{"compound": "Au3MgBa2Ge4", "space_group": "P-4m2", "method": "DFT-r2SCAN", "density of electronic states at εF [per eV per atom]": 0.38}